r²SCAN predicts that Ca5Ni2 in C2/c has a calculated Eg of 0.0 eV.

r2SCAN+rVV10 gives PtAu2In2Bi2 in C2/m a ΔEf of -0.2 eV atom⁻¹.